Calculated properties

CoHf3Sb2Zr3 (P-62m, No. 189) / r²SCAN / formation energy: -0.61 eV/atom
AgCu3Pd6Sb2 (Cm, No. 8) / PBEsol / formation energy: -0.24 eV/atom
Ga2NiY (Cmcm, No. 63) / SOGGA (remark: doubtful: it includes the strain energy of another functional's geometry) / formation energy: -0.71 eV/atom
Cu2HfSe5Sr2 (C2/m, No. 12) / PBEsol / formation energy: -1.26 eV/atom
CdO3Sn (Pnma, No. 62) / r²SCAN+D3(BJ)-ATM / formation energy: -1.67 eV/atom
CoGaHfNi (F-43m, No. 216) / r²SCAN+rVV10 (remark: doubtful: it includes the strain energy of another functional's geometry) / formation energy: -0.53 eV/atom
BiMg6NSb (F-43m, No. 216) / LDA / formation energy: -0.50 eV/atom
La3NZn (R-3c, No. 167) / HSE06 (remark: doubtful: it includes the strain energy of another functional's geometry) / formation energy: -0.75 eV/atom
Cd6SeTe5 (I222, No. 23) / MACE-MPA-0 (machine-learned potential) / formation energy: -0.40 eV/atom
PS3Sb (Pmn21, No. 31) / PBEsol+D3(BJ) (remark: doubtful: it includes the strain energy of another functional's geometry) / formation energy: -0.28 eV/atom
CdS (R3m, No. 160) / MS2 (remark: doubtful: it includes the strain energy of another functional's geometry) / formation energy: -0.62 eV/atom; vs expt.: CdS (α, wurtzite, P63mc): formation enthalpy -34.5 kcal/mol (298 K)
Ni4P2Sr (Cmmm, No. 65) / WC (remark: doubtful: it includes the strain energy of another functional's geometry) / formation energy: -0.64 eV/atom
RuRh3 (I4/mmm) / PBEsol / formation energy: 0.03 eV/atom
LiTlCl4 (C2/m), sheet, 1 layer / r²SCAN+D4 / formation energy: -1.29 eV/atom
BeTe2Zn (Pmc21, No. 26) / r²SCAN / formation energy: -0.50 eV/atom
Mg6IrPd2 (P-3m1) / r²SCAN+SOC / formation energy: -0.40 eV/atom